Calculated properties

PBEsol ΔSCF on r2SCAN geometries gives the oxygen–lanthanum complex (O_i–La_Al) in alpha-alumina (charge -2, atom: Al with 6 O at 1.77 to 2.31 Å, 3.9 Å from the defect) (remark: such values missed their lab check, which had only other elements) an Al 2p BE shift vs. pristine crystal of -0.68 eV.